Computed values

initially bare Pt(110), after adsorbing 9.2 Cl per nm², 0.87 nm² cell
functional: r2SCAN+rVV10
remark: from a provisional projection; its electronic state is in doubt; r2SCAN+rVV10's magnetism here may be an artefact
mean ICOHP in the starting surface of the platinum–platinum back bonds that remain intact, surface Pt subsequently bonded to 1 added Cl: -1.25 eV
final-state average ICOHP of the unbroken back bonds to Pt of surface Pt atoms having 1 added Cl neighbours: -1.15 eV